Simulation summary

Q: What does DFT-PBEsol give for the V_In^0 defect (4-fold site) in orthorhombic ordered In1.5Ga1.5S4 in Imm2, No. 44 (28-atom cell)?
A: The electronic density of states near the Fermi level (within about 0.4 eV) is 0.111 states/eV per atom.

Task: estimate the r2SCAN+D3(BJ)-ATM result for hexagonal CaPd4Ga6 in P-6m2, No. 187.
Answer: electronic density of states near the Fermi level (within about 0.4 eV) 0.337 states/eV per atom

Q: What does DFT-PBEsol give for orthorhombic BaSrAgCuO4 in Pmmm, No. 47?
A: The electronic density of states near the Fermi level (within about 0.4 eV) is 0.236 states/eV per atom, the shear modulus (VRH average) is 56.49 GPa, the Hill Young's modulus E_H is 144.0 GPa, the ΔE_mix vs. P4/mmm Sr2AgCuO4 and P4/mmm Ba2AgCuO4 is 5.363 meV per atom, the Poisson's ratio (Voigt–Reuss–Hill average) is 0.274 and the v_L (polycrystal) is 5.271 km s⁻¹.

Task: estimate the hybrid DFT (HSE06) result for the Si_Pt defect in FeSi-type PtAl (3.12% Si).
Answer: electronic density of states near the Fermi level (within about 0.4 eV) 0.119 states/eV per atom

Q: What does DFT (r2SCAN) give for Hf3Ge2 in P4/mbm?
A: The electronic density of states near the Fermi level (within about 0.4 eV) is 0.606 states/eV per atom.

Q: What does DFT-PBEsol give for orthorhombic CaLaPdCu in Amm2, No. 38?
A: The electronic density of states near the Fermi level (within about 0.4 eV) is 0.678 states/eV per atom.

Q: What does DFT (r2SCAN) give for monoclinic TiPt4S3Se7 in Cm, No. 8?
A: The electronic density of states near the Fermi level (within about 0.4 eV) is 0.138 states/eV per atom.

Q: What does DFT (r2SCAN) give for the Hg_Ga defect (site 2 of 3) in rhombohedral MnGa in R-3m, No. 166 (1 in 13)?
A: The electronic density of states near the Fermi level (within about 0.4 eV) is 0.585 states/eV per atom, the near-E_F spin polarization is -38.60 %, the total magnetic moment per cell is 38.99 μ_B and the max. atomic spin moment m_s is 3.467 μ_B.

Q: What does DFT (LDA) give for the V_Sc^0 defect in tetragonal Sc4BiSb2 in I-42d, No. 122 (28-atom cell)?
A: The electronic density of states near the Fermi level (within about 0.4 eV) is 0.906 states/eV per atom.

Q: What does DFT-PBEsol give for the Mn_Pd defect in tetragonal PdAuIn2 in P4/mmm, No. 123 (1 in 8)?
A: The electronic density of states near the Fermi level (within about 0.4 eV) is 0.309 states/eV per atom, the near-E_F spin polarization is -12.20 %, the total magnetic moment per cell is 3.14 μ_B and the max. atomic spin moment m_s is 3.276 μ_B.

Q: What does DFT-PBEsol give for As substituting for O (next to 1 Mo) in CuMoO4-III in P-1 (1 in 16) (remark: not the ground state; doubtful: the cell isn't fully relaxed)?
A: The electronic density of states near the Fermi level (within about 0.4 eV) is 0.270 states/eV per atom, the near-E_F spin polarization is -6.72 %, the total magnetic moment per cell is 0.365 μ_B and the max. atomic spin moment m_s is 0.074 μ_B.

Task: estimate the DFT-PBEsol result for the V_Bi^0 defect in rhombohedral Ti4C3Bi in R-3m, No. 166 (32-atom cell) (remark: doubtful: the average over energy may be far from the value at the Fermi level itself, and can even change the other way).
Answer: electronic density of states near the Fermi level (within about 0.4 eV) 0.543 states/eV per atom

Q: What does hybrid DFT (HSE06) give for the V_Sc^0 defect in tetragonal MgScNi in P4/mmm, No. 123 (24-atom cell)?
A: The electronic density of states near the Fermi level (within about 0.4 eV) is 0.449 states/eV per atom.

Task: estimate the BEEF-vdW result for the Pd_Ag defect (site 3 of 3) in rhombohedral Ag3Cu3Al in R3m, No. 160 (1 in 12).
Answer: electronic density of states near the Fermi level (within about 0.4 eV) 0.280 states/eV per atom

Q: What does HSEsol give for the V_Ga^0 defect (5-fold site) in triclinic LaZnGa3 in P-1, No. 2 (30-atom cell)?
A: The electronic density of states near the Fermi level (within about 0.4 eV) is 0.282 states/eV per atom.

Q: What does r2SCAN+rVV10 give for the Fe_Ni^0 defect in hexagonal MnFe2Ni in P-6m2, No. 187 (36-atom cell)?
A: The electronic density of states near the Fermi level (within about 0.4 eV) is 0.875 states/eV per atom, the near-E_F spin polarization is -61.05 %, the total magnetic moment per cell is 90.48 μ_B and the max. atomic spin moment m_s is 3.576 μ_B.

Q: What does rev-vdW-DF2 give for the Ir_i^0 defect in tetragonal Ba2Rh3IrSn4 in P-4m2, No. 115 (30-atom cell)?
A: The electronic density of states near the Fermi level (within about 0.4 eV) is 0.621 states/eV per atom.

Task: estimate the TASK result for Fe substituting for Bi in Sr3BiO6 in R-3 (1 in 4).
Answer: electronic density of states near the Fermi level (within about 0.4 eV) 0.602 states/eV per atom, near-E_F spin polarization 12.69 %, total magnetic moment per cell 3.31 μ_B and max. atomic spin moment m_s 2.583 μ_B

Q: What does DFT-PBEsol give for hexagonal Y6Ga2Al in P-62m, No. 189?
A: The electronic density of states near the Fermi level (within about 0.4 eV) is 1.265 states/eV per atom.

Task: estimate the DFT-PBEsol result for W3AgRh8 in P-1 (middle pair).
Answer: electronic density of states near the Fermi level (within about 0.4 eV) 0.703 states/eV per atom and energy of the pair relative to the two isolated defects -0.081 eV

Q: What does r2SCAN+SOC give for the Zr_W defect in tetragonal TaWGeSi3 in P4mm, No. 99 (1 in 4)?
A: The electronic density of states near the Fermi level (within about 0.4 eV) is 0.250 states/eV per atom.

Q: What does DFT-PBEsol give for the N_i^0 defect in hexagonal Zr3N2S in P63/mmc, No. 194 (48-atom cell)?
A: The electronic density of states near the Fermi level (within about 0.4 eV) is 0.335 states/eV per atom.

Task: estimate the DFT (r2SCAN) result for the Nb_W defect in hexagonal WPt3 in P63/mmc, No. 194 (1 in 6).
Answer: electronic density of states near the Fermi level (within about 0.4 eV) 0.527 states/eV per atom

Task: estimate the DFT (r2SCAN) result for the As_N defect (next to 4 Ta) in orthorhombic ZrTa2N4 in Cmcm, No. 63 (4.17% As) (remark: doubtful: the cells may differ in a second way, such as a distortion that only some of them made, so their differences needn't come from the stated change).
Answer: electronic density of states near the Fermi level (within about 0.4 eV) 0.222 states/eV per atom

Task: estimate the DFT-PBEsol result for trigonal IrAgCu2Al4 in P3m1, No. 156.
Answer: electronic density of states near the Fermi level (within about 0.4 eV) 0.241 states/eV per atom

Task: estimate the DFT-PBEsol result for the Ir_Pt defect in hexagonal PtPd3 in P-6m2, No. 187 (1 in 9).
Answer: electronic density of states near the Fermi level (within about 0.4 eV) 1.672 states/eV per atom

Task: estimate the SG4 result for the C_N defect in hexagonal V4N2PAs in P-6m2, No. 187 (1 in 8).
Answer: electronic density of states near the Fermi level (within about 0.4 eV) 0.706 states/eV per atom

Task: estimate the hybrid DFT (HSE06) result for Pt substituting for Co (next to 4 Co, 4 Ru and 4 Ta) in Ta2Ru3Co3 in P4mm (1 in 12).
Answer: electronic density of states near the Fermi level (within about 0.4 eV) 0.572 states/eV per atom

Task: estimate the DFT-PBEsol result for orthorhombic TaMnNi3Rh3 in Amm2, No. 38.
Answer: electronic density of states near the Fermi level (within about 0.4 eV) 0.988 states/eV per atom, near-E_F spin polarization 15.94 %, max. atomic spin moment m_s 3.250 μ_B and ΔE_mix vs. P4/mmm TaMnRh6 and P4/mmm TaMnNi6 8.132 meV per atom

Task: estimate the TASK result for cubic V4AlSe8 in F-43m, No. 216.
Answer: electronic density of states near the Fermi level (within about 0.4 eV) 0.356 states/eV per atom, near-E_F spin polarization 97.62 % and max. atomic spin moment m_s 2.059 μ_B

Task: estimate the optB88-vdW result for cubic zirconium trialuminide.
Answer: electronic density of states near the Fermi level (within about 0.4 eV) 0.425 states/eV per atom

Task: estimate the optPBE-vdW result for monoclinic PtTa2Te3Se3 in Cm, No. 8.
Answer: electronic density of states near the Fermi level (within about 0.4 eV) 0.249 states/eV per atom